DFT results

r²SCAN run on Cs2CaICl3 [Immm, No. 71] (remark: doubtful: the cell and its end members may not have kept one structure) finished: ΔH_mix relative to Cs2CaI4 (I4/mmm) and Cs2CaCl4 (I4/mmm) = 63.04 meV per atom